DFT results

Compound  Symmetry  Case  Method  Result
Bi<sub>3</sub>S<sub>3</sub>O<sub>2</sub>  I4/mmm, #139  +2.4% biaxial strain in the (001) plane, other dimensions held  HSE06+D3(BJ)  theoretical minimum direct energy gap 0.854 eV; E<sub>strain</sub> 16.75 meV/atom; mean biaxial stress (tension positive) 5.342 GPa
NbWC  P-3m1, #164  -  PET-MAD-S 1.6 (machine-learned potential)  elastic stiffness coefficient c<sub>44</sub> 73.41 GPa; Poisson's ratio (Voigt–Reuss–Hill average) 0.337; isotropic aggregate V<sub>P</sub> 5.703 km s⁻¹; transverse elastic wave velocity in the polycrystal 2.829 km s⁻¹; Θ<sub>D</sub> (elastic) 399.6 K
Mg2Co3Ga  R-3m  +2% biaxial strain in the (0001) plane  PBEsol+DMFT  theoretical E<sub>gap</sub> 0.00 eV
MoLuO<sub>4</sub>Cl  P-1, #2  -1% biaxial strain in the (001) plane  DFT-r2SCAN  theoretical minimum direct energy gap 3.537 eV